{"compound": "NbW4Ir5 intermetallic", "space_group": "P4/mmm", "method": "DFT (r2SCAN)", "reflectance at 450 nm [%]": 58, "reflectance at 550 nm [%]": 57, "reflectance at 633 nm [%]": 57, "reflectance at 650 nm [%]": 56}
{"compound": "magnesium ruthenium silicide MgRuSi", "space_group": "P4/nmm", "method": "DFT (r2SCAN)", "reflectance at 450 nm [%]": 46, "reflectance at 550 nm [%]": 54, "reflectance at 633 nm [%]": 52, "reflectance at 650 nm [%]": 52}